crystal  system  theory  Ta-N distance (bond to the leaving group) [Å]  magnitude of the imaginary frequency [cm-1]
second transition state in the aqueous cleavage of the Ta-N bond of TaO(OH)2-NHTaO(OH)2 (a cluster model of the oxidised surface of a nitride of Ta) by HO2⁻ (keeping its O-O bond)  3 further explicit waters, etchant at 1 mol/L, a path on which the metal first binds the new group; at this point: H transfer  B3LYP-D4/C-PCM  2.253  362